Compound	Space group	Case	Theory	Remark	Result
diamond (carbon)	-	vanadium at a substitutional site, in its lowest form at each charge	r2SCAN meta-GGA	-	Ω_rel at q = 0 11.0 Å³; minimum dE_f/dε over defect orientations for biaxial tensile strain in the (001) plane, charge state 0 -582 meV/%; upper bound over defect orientations of the formation energy change per unit tensile biaxial strain in the (001) plane, defect charge 0 -496 meV/%; strain sensitivity of the defect formation energy under [110] uniaxial tensile stress, signed minimum over orientations (q = 0) -287 meV/%; rate of change of the formation energy with uniaxial-stress tensile strain along [110], q = 0, highest value over orientations -245 meV/%
columbium (Nb)	-	Mo_Nb–V_Nb center, in the lowest form on its migration path	RPBE	a rival form or path lies close; the same calculation in PBEsol missed its lab check	relaxation volume ΔV_rel -10.6 Å³
CuAu-type In0.5Ga0.5As	-	O_i, an ordered alloy, in the lowest form on its migration path	HSE06 hybrid DFT	a rival form or path lies close; not checked against measurements	Ω_rel at q = 0 13.9 Å³
bixbyite scandium sesquioxide	-	H_i, in its lowest form at each charge	HSE06 hybrid DFT	not checked against measurements	relaxation volume in charge state -1 with the Fermi level at the valence band maximum 3.7 Å³; relaxation volume ΔV_rel of the -1 charge state, Fermi energy at the conduction band edge 2.4 Å³; linear strain dependence of the formation energy under in-plane biaxial tension on (001), defect charge -1, Fermi level pinned at the valence band edge -47 meV/%; dE_f/dε for uniaxial stress ∥ [110] (ε > 0 in tension, q = -1, E_F = E_VBM, min. over orientations) -28 meV/%; max. dE_f/dε over orientations (uniaxial stress ∥ [110], tensile ε > 0, q = -1, E_F = E_VBM) -8 meV/%
wurtzite AlN	P63mc	C on N's site next to a vacancy of N, in its lowest form at each charge	DD-r2SCAN	not checked against measurements	relaxation volume in charge state +2 with the Fermi level at the valence band maximum 11.5 Å³; relaxation volume ΔV_rel of the +2 charge state, Fermi energy at the conduction band edge 25.5 Å³; linear strain dependence of the formation energy under in-plane biaxial tension on (001), defect charge +2, Fermi level pinned at the valence band edge -114 meV/%; dE_f/dε for uniaxial stress ∥ [100] (ε > 0 in tension, q = +2, E_F = E_VBM, min. over orientations) -45 meV/%; max. dE_f/dε over orientations (uniaxial stress ∥ [100], tensile ε > 0, q = +2, E_F = E_VBM) -31 meV/%
3C-carborundum	-	N_i, in its lowest form at each charge	r2SCAN meta-GGA	not checked against measurements	relaxation volume in charge state +2 with the Fermi level at the valence band maximum 10.4 Å³; relaxation volume ΔV_rel of the +2 charge state, Fermi energy at the conduction band edge 9.5 Å³; lower bound over defect orientations of the formation energy change per unit tensile biaxial strain in the (001) plane, charge +2, Fermi level at VBM -260 meV/%; largest (most positive) strain derivative of the formation energy among defect orientations, (001) biaxial tension, charge state +2, Fermi level at the valence band maximum -77 meV/%; dE_f/dε for uniaxial stress ∥ [110] (ε > 0 in tension, q = +2, E_F = E_VBM, min. over orientations) -138 meV/%; max. dE_f/dε over orientations (uniaxial stress ∥ [110], tensile ε > 0, q = +2, E_F = E_VBM) -31 meV/%
cubic boron nitride	-	W_i, in the lowest form on its migration path	HSE06 hybrid DFT	a rival form or path lies close; not checked against measurements	relaxation volume in charge state +2 with the Fermi level at the valence band maximum 25.2 Å³; relaxation volume ΔV_rel of the +2 charge state, Fermi energy at the conduction band edge 26.2 Å³
monoclinic zirconium(IV) oxide	P2_1/c, #14	Li_Zr, in its lowest form at each charge	HSE06 hybrid DFT	a doubtful state; not checked against measurements	Ω_rel at q = 0 2.3 Å³
gallium monophosphide (GaP)	-	O_i, in the lowest form on its migration path	HSE06 hybrid DFT	not checked against measurements	Ω_rel at q = 0 12.7 Å³
β-Si3N4	P63/m	interstitial Ir, in its lowest form at each charge	DD-r2SCAN	not checked against measurements	Ω_rel at q = 0 4.5 Å³
orthorhombic Ni5Al3	Cmmm, #65	Al_i, Al-Ni dumbbell on Ni's site, oriented about ⟨100⟩, with the a axis shorter than b	r2SCAN meta-GGA	-	relaxation volume in a 128-site supercell 23.3 Å³
orthorhombic Rh2Si	Pnma, #62	Si_i, Si-Si dumbbell on Si's site, lowest such form found	r2SCAN meta-GGA	-	relaxation volume in a 96-site supercell 16.9 Å³
m-hafnium(IV) oxide	-	C_O–V_O center, in its lowest form at each charge	r2SCAN meta-GGA	not checked against measurements	relaxation volume in charge state -2 with the Fermi level at the valence band maximum 7.7 Å³; relaxation volume ΔV_rel of the -2 charge state, Fermi energy at the conduction band edge 5.9 Å³; linear strain dependence of the formation energy under in-plane biaxial tension on (001), defect charge -2, Fermi level pinned at the valence band edge -114 meV/%; strain sensitivity of the charged-state formation energy at the VBM, q = -2, uniaxial tensile stress along [100], signed per unit tensile strain -136 meV/%
rhombohedral LaAlO3	R-3c	Ge on Al's site, in its lowest form at each charge	r2SCAN meta-GGA	rough, as the host's stress is far from linear; not checked against measurements	relaxation volume in charge state +1 with the Fermi level at the valence band maximum 1.7 Å³; relaxation volume ΔV_rel of the +1 charge state, Fermi energy at the conduction band edge 0.7 Å³; linear strain dependence of the formation energy under in-plane biaxial tension on (001), defect charge +1, Fermi level pinned at the valence band edge -36 meV/%; strain sensitivity of the charged-state formation energy at the VBM, q = +1, uniaxial tensile stress along [100], signed per unit tensile strain -8 meV/%
beta-gallium sesquioxide	-	Ag_Ga, in its lowest form at each charge	DD-r2SCAN	not checked against measurements	Ω_rel at q = 0 6.8 Å³
alpha-Al2O3	R-3c	Hg on Al's site, in its lowest form at each charge	DD-r2SCAN	not checked against measurements	Ω_rel at q = 0 12.4 Å³
iridium (Ir)	-	Mo_Ir–V_Ir center, in the lowest form on its migration path	r2SCAN meta-GGA	a rival form or path lies close; the same calculation in PBEsol missed its lab check	relaxation volume ΔV_rel -4.4 Å³
zinc-blende Si0.5Ge0.5	F-43m, #216	Ir_Si, an ordered alloy, in its lowest form at each charge	DD-r2SCAN	the same atoms are lower as another defect; the spin is unsure; not checked against measurements	relaxation volume in charge state -1 with the Fermi level at the valence band maximum -0.6 Å³; relaxation volume ΔV_rel of the -1 charge state, Fermi energy at the conduction band edge 2.0 Å³; lower bound over defect orientations of the formation energy change per unit tensile biaxial strain in the (001) plane, charge -1, Fermi level at VBM -76 meV/%; largest (most positive) strain derivative of the formation energy among defect orientations, (001) biaxial tension, charge state -1, Fermi level at the valence band maximum 44 meV/%; dE_f/dε for uniaxial stress ∥ [110] (ε > 0 in tension, q = -1, E_F = E_VBM, min. over orientations) -120 meV/%; max. dE_f/dε over orientations (uniaxial stress ∥ [110], tensile ε > 0, q = -1, E_F = E_VBM) 47 meV/%
cubic Y2O3	Ia-3	Zn on Y's site, in its lowest form at each charge	r2SCAN meta-GGA	not checked against measurements	relaxation volume in charge state -1 with the Fermi level at the valence band maximum -5.8 Å³; relaxation volume ΔV_rel of the -1 charge state, Fermi energy at the conduction band edge -10.1 Å³; linear strain dependence of the formation energy under in-plane biaxial tension on (001), defect charge -1, Fermi level pinned at the valence band edge 53 meV/%; dE_f/dε for uniaxial stress ∥ [110] (ε > 0 in tension, q = -1, E_F = E_VBM, min. over orientations) 5 meV/%; max. dE_f/dε over orientations (uniaxial stress ∥ [110], tensile ε > 0, q = -1, E_F = E_VBM) 37 meV/%
bixbyite diindium trioxide	Ia-3, #206	Si_In–O_i center, in its lowest form at each charge	DD-r2SCAN	not checked against measurements	relaxation volume in charge state +1 with the Fermi level at the valence band maximum -3.9 Å³; relaxation volume ΔV_rel of the +1 charge state, Fermi energy at the conduction band edge 1.8 Å³; lower bound over defect orientations of the formation energy change per unit tensile biaxial strain in the (001) plane, charge +1, Fermi level at VBM 17 meV/%; largest (most positive) strain derivative of the formation energy among defect orientations, (001) biaxial tension, charge state +1, Fermi level at the valence band maximum 84 meV/%; dE_f/dε for uniaxial stress ∥ [110] (ε > 0 in tension, q = +1, E_F = E_VBM, min. over orientations) -39 meV/%; max. dE_f/dε over orientations (uniaxial stress ∥ [110], tensile ε > 0, q = +1, E_F = E_VBM) 63 meV/%
elemental ruthenium (Ru)	-	Nb_Ru	RPBE	the same calculation in PBEsol missed its lab check	relaxation volume ΔV_rel 4.0 Å³; slope of the defect formation energy versus biaxial strain in the (001) plane (tensile positive) -93 meV/%; slope of defect formation energy vs. axial tensile strain, uniaxial stress in the [100] direction -35 meV/%
cubic elemental tantalum (Ta)	Im-3m, #229	Mo_Ta	DFT (PBEsol)	this method missed its lab check	relaxation volume ΔV_rel -2.7 Å³; slope of the defect formation energy versus biaxial strain in the (110) plane (tensile positive) 33 meV/%; slope of defect formation energy vs. axial tensile strain, uniaxial stress in the [100] direction 9 meV/%
diamond cubic Si	Fd-3m	In on Si's site next to interstitial H, in its lowest form at each charge	HSE06 hybrid DFT	-	Ω_rel at q = 0 18.7 Å³; minimum dE_f/dε over defect orientations for biaxial tensile strain in the (001) plane, charge state 0 -151 meV/%; upper bound over defect orientations of the formation energy change per unit tensile biaxial strain in the (001) plane, defect charge 0 -131 meV/%; strain sensitivity of the defect formation energy under [110] uniaxial tensile stress, signed minimum over orientations (q = 0) -78 meV/%; rate of change of the formation energy with uniaxial-stress tensile strain along [110], q = 0, highest value over orientations -54 meV/%
tetragonal dihafnium silicide (Hf2Si)	I4/mcm, #140	Si_i, in an open site, not as a dumbbell, lowest such form found	r2SCAN meta-GGA	-	relaxation volume in a 96-site supercell 21.4 Å³
B2 ruthenium monoaluminide	Pm-3m, #221	Be_Ru	DFT (PBEsol)	not checked against measurements	relaxation volume ΔV_rel -1.4 Å³; slope of the defect formation energy versus biaxial strain in the (001) plane (tensile positive) 21 meV/%; slope of defect formation energy vs. axial tensile strain, uniaxial stress in the [100] direction 7 meV/%
magnesium monoxide (MgO)	-	Co_Mg, in its lowest form at each charge	HSE06 hybrid DFT	not checked against measurements	relaxation volume in charge state -1 with the Fermi level at the valence band maximum 3.5 Å³; relaxation volume ΔV_rel of the -1 charge state, Fermi energy at the conduction band edge -6.8 Å³
cubic rhodium aluminide (RhAl)	Pm-3m, #221	Co_Al	r2SCAN meta-GGA	-	relaxation volume in a 216-site supercell -0.3 Å³; nearest defect atom–Rh distance 2.60 angstrom; Bader charge on the Co point-defect atom 0.43 e; Co defect site moment along the supercell's total magnetic moment 2.08 Bohr magnetons
sinoite (disilicon dinitride oxide)	-	H_i, in its lowest form at each charge	r2SCAN meta-GGA	not checked against measurements	relaxation volume in charge state +1 with the Fermi level at the valence band maximum -4.0 Å³; relaxation volume ΔV_rel of the +1 charge state, Fermi energy at the conduction band edge 6.6 Å³; linear strain dependence of the formation energy under in-plane biaxial tension on (001), defect charge +1, Fermi level pinned at the valence band edge 69 meV/%; strain sensitivity of the charged-state formation energy at the VBM, q = +1, uniaxial tensile stress along [100], signed per unit tensile strain 32 meV/%
WSi2	I4/mmm	W on Si's site	r2SCAN meta-GGA	-	relaxation volume in a 225-site supercell 7.9 Å³; nearest defect atom–Si distance 2.61 angstrom; Bader charge on the W point-defect atom 0.39 e
hexagonal Zr4Al3	P6/mmm, #191	Al_i	r2SCAN meta-GGA	a host atom left its site as it relaxed	relaxation volume in a 189-site supercell 23.0 Å³; nearest defect atom–Zr distance 2.47 angstrom
Ag	Fm-3m	Ti on Ag's site next to a vacancy of Ag, in the lowest form on its migration path	DFT (PBEsol)	a rival form or path lies close; this method missed its lab check	relaxation volume ΔV_rel -5.6 Å³
rock-salt zirconium(III) nitride	Fm-3m, #225	W_Zr	RPBE	not checked against measurements	relaxation volume ΔV_rel -4.5 Å³; slope of the defect formation energy versus biaxial strain in the (001) plane (tensile positive) 103 meV/%; slope of defect formation energy vs. axial tensile strain, uniaxial stress in the [100] direction 43 meV/%